First-principles data

Calculations on ScGaO₃ (R32, #155) with SevenNet-l3i5 (machine-learned potential) yield an elastic stiffness constant C44 of 66.61 GPa, a maximum zone-centre phonon frequency ω_max of the modelled cell of 630.2 cm^-1, a ν_VRH of 0.319, a polycrystalline longitudinal sound velocity of 7.566 km s⁻¹, a v_t (polycrystal) of 3.898 km s⁻¹ and a Debye temperature Θ_D from the average sound velocity of 584.0 K.
With PET-OMAD-S (machine-learned potential), we obtain for PtCuAl₃ (P3m1, #156) an elastic stiffness constant C44 of 58.77 GPa, a ν_VRH of 0.279, a polycrystalline longitudinal sound velocity of 5.251 km s⁻¹, a v_t (polycrystal) of 2.908 km s⁻¹ and a Debye temperature Θ_D from the average sound velocity of 388.4 K.
With Stillinger-Weber (force field), we obtain for HgZnSeTe (R3m, #160) an elastic stiffness constant C44 of 20.18 GPa, a ν_VRH of 0.329, a polycrystalline longitudinal sound velocity of 3.414 km s⁻¹, a v_t (polycrystal) of 1.725 km s⁻¹ and a Debye temperature Θ_D from the average sound velocity of 189.2 K.
With MACE-MPA-0 (machine-learned potential), we obtain for Li₂ZrSiO₅ (P4/nmm, #129) an elastic stiffness constant C44 of 62.66 GPa, a maximum zone-centre phonon frequency ω_max of the modelled cell of 928.5 cm^-1, a ν_VRH of 0.283, a polycrystalline longitudinal sound velocity of 7.643 km s⁻¹, a v_t (polycrystal) of 4.206 km s⁻¹ and a Debye temperature Θ_D from the average sound velocity of 622.9 K.
With EAM (force field), we obtain for PtAu2Cu9 (P-3m1) an elastic stiffness constant C44 of 27.16 GPa.
Calculations on Cd₄TeSe₂S (P-42m, #111) with PET-OMAD-S (machine-learned potential) yield an elastic stiffness constant C44 of 21.42 GPa, a maximum zone-centre phonon frequency ω_max of the modelled cell of 248.7 cm^-1, a ν_VRH of 0.365, a polycrystalline longitudinal sound velocity of 3.543 km s⁻¹, a v_t (polycrystal) of 1.633 km s⁻¹ and a Debye temperature Θ_D from the average sound velocity of 178.9 K.
With SevenNet-0 (machine-learned potential), we obtain for Sr₂Pt₃O₈ (R-3m, #166) an elastic stiffness constant C44 of 34.40 GPa, a maximum zone-centre phonon frequency ω_max of the modelled cell of 584.9 cm^-1, a ν_VRH of 0.361, a polycrystalline longitudinal sound velocity of 4.732 km s⁻¹, a v_t (polycrystal) of 2.208 km s⁻¹ and a Debye temperature Θ_D from the average sound velocity of 302.2 K.
With SevenNet-0 (machine-learned potential), we obtain for FePtNi (P3m1, #156) an elastic stiffness constant C44 of 28.87 GPa, a ν_VRH of 0.408, a polycrystalline longitudinal sound velocity of 4.412 km s⁻¹, a v_t (polycrystal) of 1.737 km s⁻¹ and a Debye temperature Θ_D from the average sound velocity of 250.3 K.